Calculated properties

Task: estimate the r²SCAN result for Al1 B2 O6 Sc1 (space group C2/c).
Answer: B_0 233 GPa